DFT results

sodium niobium telluride (NaNbTe2) [R3m, No. 160], (01-12) surface plane / r²SCAN+rVV10 (remark: may be polar) / surface energy σ: 0.55 J/m²